Simulation summary

At the r2SCAN level, a sheet of Sn2GeCdO4 (on the lattice of Sn2GeZnO4) (remark: doubtful) shows an electron affinity of 3.08 eV. According to PBEsol, a two-dimensional (2D) nanosheet of ordered Sn0.5Si0.5SSe (remark: doubtful) has an electron affinity of 5.98 eV. At the HSE06 level, a two-dimensional (2D) nanosheet of SeTeW (remark: doubtful) shows an electron affinity of 3.12 eV. According to revPBE, a two-dimensional (2D) nanosheet of SSeW has an electron affinity of 3.69 eV. According to PBEsol, a sheet of GeSe (-1% uniaxial strain in its plane, at right angles to a shortest lattice vector) has an electron affinity of 3.45 eV. According to PBEsol, a two-dimensional (2D) nanosheet of O8Sn3V2 (+1.2% equibiaxial in-plane strain) has an electron affinity of 3.53 eV. According to rev-vdW-DF2, a two-dimensional (2D) nanosheet of Bi2GeTe4 has an electron affinity of 4.31 eV. At the HSE06@PBE level, a two-dimensional (2D) nanosheet of Ge2InS5Sb (remark: doubtful) shows an electron affinity of 4.43 eV.